Computed values

wurtzite AlN with Mg on 6.25% of the cation sites and compensating vacancies on 2.08% of the N sites, stress-free, one quasi-random Al45Mg3N47 cell | r2SCAN meta-GGA (remark: not checked against measurements) | unit-cell parameter a: 3.132 Å | c-axis lattice parameter: 4.996 Å
an isolated pair of neutral Cl and Fe atoms, lowest electronic state found, the interaction energy over the bare nuclei's repulsion | scalar-relativistic r2SCAN (remark: not checked against measurements) | V(r)/[Z₁Z₂e²/(4πε₀r)] at a separation of 0.5 Å: 0.0677 | V(r)/[Z₁Z₂e²/(4πε₀r)] at a separation of 0.6 Å: 0.0471 | V(r)/[Z₁Z₂e²/(4πε₀r)] at a separation of 0.7 Å: 0.0311 | V(r)/[Z₁Z₂e²/(4πε₀r)] at a separation of 0.8 Å: 0.0201 | V(r)/[Z₁Z₂e²/(4πε₀r)] at a separation of 0.9 Å: 0.0135 | V(r)/[Z₁Z₂e²/(4πε₀r)] at a separation of 1 Å: 0.00939
gaseous trifluoroacetic acid (CF3COOH), F atom (bonded to C; one of 3 alike), isolated molecule | r2SCAN+rVV10 | interatomic distance between bonded F and C atoms: 1.34 Å
Al vacancy on the Al/Zr-terminated (111) surface of L1_2 Zr3Al, ideal cut | DFT (PBEsol) (remark: not checked against measurements) | E_form^eff (T = 300 °C, vs. bulk crystal at exact stoichiometry): 0.82 eV
pair of neutral Cr and Lu atoms in vacuum, lowest electronic state found | scalar-relativistic r2SCAN | energy separation of the two lowest-lying electronic configurations found at an internuclear distance of 0.7 Å: 0.95 eV | energy separation of the two lowest-lying electronic configurations found at an internuclear distance of 1.1 Å: 0.56 eV | energy separation of the two lowest-lying electronic configurations found at an internuclear distance of 1.3 Å: 0.70 eV | energy separation of the two lowest-lying electronic configurations found at an internuclear distance of 1.4 Å: 0.53 eV | energy separation of the two lowest-lying electronic configurations found at an internuclear distance of 1.5 Å: 0.11 eV | energy separation of the two lowest-lying electronic configurations found at an internuclear distance of 1.6 Å: 0.71 eV
HfZrO4 (Pc), N on O's site, polar orthorhombic phase, Hf and Zr in alternate (001) planes, charge 0, spin 1/2, on the O site with 2 Hf and 1 Zr at a mean 2.11 Å, about C1 symmetry, nucleus: O with 2 Zr at 2.03 to 2.15 Å and 1 Hf at 2.13 Å, 2.82 Å from the atom with the most spin | PBEsol on HSE06 geometries (remark: this charge is never the stable one) | ¹⁷O hyperfine coupling (Axx + Ayy + Azz)/3: -8.27 MHz | ¹⁷O dipolar hyperfine coupling T (A∥ = a_iso + 2T): -4.89 MHz | ¹⁷O CQ: 1.58 MHz | net unpaired spin inside the atomic Voronoi polyhedron: 0.030 electrons
an As dangling bond (backed by one As, one Ga and one In) near the interface of Al2O3 on As-terminated In0.5Ga0.5As(001), 1.4 Å into the In0.5Ga0.5As from interface 2, the lower As-terminated (001) face of In0.5Ga0.5As against Al2O3, total charge 0, reaction: among the atoms of As• + HF, a step that breaks As-H and forms As-H | RPBE (remark: one path at one site in one model; the products have a lower arrangement; not checked against measurements) | energy of reaction (final minus initial state): -0.13 eV
CHNH(a) → CNH(a) + H(a) on IrAl(110)-Al/Ir | rev-vdW-DF2 (remark: not checked against measurements) | reaction energy with each species adsorbed separately: -0.18 eV
the gas-phase dissociative ionization e⁻ + IrCl(CO)3 → IrCl(CO)2⁺ + CO + 2 e⁻ | r2SCAN-D4//ωB97X-D3(BJ) (remark: not checked against measurements) | 0 K thermochemical threshold energy: 10.99 eV
Si0.5Ge0.5(100) surface with OH on the Si atom and H on the Ge atom of every dimer, on alternating sides of the dimer row, etch step (*Ge)(*GeH)(*Si)Si(OH) + H2O(g) + H2O(g) → (*Ge)(*GeH)Si(OH)2 + *SiH + H2O(g) (H2O breaking the Si-Si back bond, with a second H2O as the proton's relay), at the Si that starts bonded to O at 1.66, Si at 2.36, Ge at 2.40 and Ge at 2.47 Å, whose 2.36 Å bond breaks, 1.22 nm² cell | rev-vdW-DF2//r2SCAN+rVV10 (remark: not checked against measurements; one random arrangement of the alloy) | total adsorption energy of the two co-adsorbed reactants (negative for exothermic adsorption): -1.31 eV | reaction energy from separated reactants to separated products: -0.48 eV | ΔE_rxn (separated reactants → separated products, best site found): -0.58 eV | energy of reaction from infinitely separated reactants to surface-bound products prior to desorption: -0.98 eV | desorption energy E_des of the volatile product: 0.50 eV
elemental silicon-I, substitutional silver impurity paired with hydrogen at an interstitial site (Ag_Si–H_i), net spin 1 μB at charge +1 and 2 μB at charge 0 | HISS + one-dimensional multiphonon theory with HSE06 coupling (remark: the spin is unsure; from an extrapolated curve; such values missed their lab check badly, and real capture can be far faster) | hole-capture cross section of the 0 charge state at 300 K, direct multiphonon process: 5.6e-15 cm²
amorphous HfO2 with 6.7×10¹⁴ OH/cm², reaction [C2H5S]* + Hf(NMe2)4 → NMe2* + [C2H5S]Hf(NMe2)3 (Hf(NMe2)4 = tetrakis(dimethylamido)hafnium) at a full inhibitor layer of ethanethiol (bound by EtSH + OH* → C2H5S* + H2O; 3.3 per nm²), less one molecule per cell,, 1.19 nm² cell | r2SCAN+rVV10 (remark: not checked against measurements; an unconfirmed saddle; one patch of a glass that a learned potential made) | energy of the transition state with respect to the separated reactants: -0.59 eV | reaction barrier from the adsorbed state: 0.66 eV
(110) surface of molybdenum with a 2×1 superstructure of oxygen in threefold hollows at half-monolayer coverage, surface Mo atom (bonded to 2 O and 10 Mo, and to Cl of the adsorbate; 1.1 Å below the adsorbate-free surface's top heavy atom) beside adsorbed atomic Cl, coverage 0.89 per nm² | RPBE ΔSCF on r2SCAN+rVV10 geometries | Mo 3d5/2 BE (vs. EF, one-point calibration to experiment): 228.31 eV | XPS chemical shift of Mo 3d5/2 from the substrate component: 0.42 eV
the Σ3 (771)/(113)[1-10] asymmetric tilt grain boundary in fcc Rh | r2SCAN meta-GGA (remark: this method missed its lab check) | GBE: 0.816 J/m2 | interfacial excess volume per unit area: 0.18 Å
α-cristobalite SiO2(101) with 4.9 single silanols per nm², reaction O-Hf(NEtMe)3* + O3 → O-Hf(NEtMe)2(NMeCHMe-OOOH)* (oxidant's insertion; following O-H* + Hf(NEtMe)4 → O-Hf(NEtMe)3* + HNEtMe; the grafted Hf is bonded to one O and one OH of the surface), 1.63 nm² cell | r2SCAN+rVV10 (remark: not checked against measurements; an electron probably moves on adsorption; its electronic state is in doubt; the surface has already gained unpaired spins) | reactant adsorption energy (negative if bound): -1.83 eV
K (single atom) / free-standing pristine 1L 1H-WSe2 | r2SCAN+rVV10 (remark: not checked against measurements) | through-sheet diffusion barrier from where the atom lands: 8.54 eV
the gas-phase dissociation ZnCl(OCH2CF3)⁺ → Zn(OCH2CF3) + Cl⁺ | ωB97M-V//ωB97X-D3(BJ) (remark: not checked against measurements) | dissociation energy D_0: 7.21 eV
single interstitial Ru atom in a-La2Si2O7, charge +2, mean over cells | r2SCAN meta-GGA (remark: a learned potential made the glass) | q_Bader(Ru) at the migration saddle: 1.05 e | total magnetisation at the diffusion saddle point: 2 μB | minimum Ru–neighbour separation at the saddle point of the migration path: 1.99 Å | saddle-point strain energy of the amorphous network during migration: 4.16 eV
the aqueous cleavage of the Si-Ge bond of SiH2(OH)-Ge(SiH3)3 (a cluster model of SiGe) by HF, 3 further explicit waters, etchant at 1 mol/L, associative path | ωB97M-V/SMD//B3LYP-D4 (remark: this method missed its lab check; ωB97M-V's barriers for Ge and SiGe are far above those from measured etch rates) | gas-phase ΔEel part of the activation Gibbs energy at 25 °C: 6.9 kJ/mol | continuum solvation contribution to ΔG‡ at 25 °C: -17.6 kJ/mol | zero-point correction to the Gibbs free energy barrier at 25 °C: 6.5 kJ/mol | thermal enthalpy term in the activation free energy at 25 °C: -3.6 kJ/mol | −TΔS‡ at 25 °C: 61.0 kJ/mol
a-InGaZnO (In:Ga:Zn = 5:1:6), In atom (neighbours O at 2.04, 2.05, 2.16, 2.33, 2.40 and 2.56 Å; nearest metal Ga at 2.96 Å; 2.49 Å from the defect) at interstitial H (charge 0; as H on metal; nearest metals Zn at 1.7 Å, In at 2.3 Å, In at 2.5 Å, In at 3.1 Å and Zn at 3.2 Å) | r2SCAN meta-GGA (remark: a learned potential made the glass; the structure isn't a minimum in HSE06; this method's Ga and In couplings were 30 to 70% too small in two measured radicals; the isotropic part lacks core polarization; this form is never the stable one in HSE06) | Fermi contact term for ¹¹⁵In: -70.0 MHz | principal value of A(¹¹⁵In) with the smallest magnitude: -68.7 MHz | intermediate-magnitude principal value of the ¹¹⁵In hyperfine tensor: -69.8 MHz | largest-magnitude eigenvalue of the In-115 hyperfine matrix: -71.4 MHz
gaseous TaCl3(OtBu)⁻, singlet, anion of: (tert-butoxo)trichlorotantalum | ωB97X-D3(BJ) | Ta–Cl interatomic distance (central atom to ligand): 2.387 Å | r(Ta-O): 1.865 Å | θ_min(Cl–Ta–Cl): 89 deg | maximum Cl-Ta-Cl angle: 177 deg | smallest Cl–Ta–O bond angle: 90 deg | largest Cl–Ta–O bond angle: 175 deg
Cl at the Σ5 (001) twist grain boundary in fcc Ir, one solute atom per 0.74 nm² | DFT (PBEsol) (remark: the same calculation in r2SCAN missed its lab check) | min E_seg vs. substitutional solute in bulk Ir (E_seg < 0: segregation favored): -1.90 eV
near-interfacial H_i defect in an a-HfO2/a-SiO2 stack, 0.7 Å into the amorphous SiO2 from interface 2, bonded to 1 O at charge +1, bonded to 1 Hf at charge -1 | TASK (remark: one site in one model; shallow levels aren't counted; its depth differs with its charge) | stable charge state at the VBM of amorphous HfO2: 1 e | q at EF = E_CBM of amorphous HfO2: -1 e
interstitial O in amorphous In-Ga-Zn-O with an In:Ga:Zn atomic ratio of 1:4:1, at a site where it rests at charge 0 as a peroxide ion, with O bonded to Ga at 1.92 Å, Ga at 1.95 Å, and O bonded to Ga at 2.03 Å, Zn at 2.06 Å | HSE06 (relaxed in HSE06) (remark: a learned potential made the glass; not checked against measurements, and a related check on crystals missed; one site in one model) | E_CBM - E(0/−): 0.70 eV | E_CBM - E(−/2−): 1.32 eV | E(0/2−) - E_VBM: 2.06 eV | E(0/−) - E_VBM: 2.37 eV | E(−/2−) - E_VBM: 1.75 eV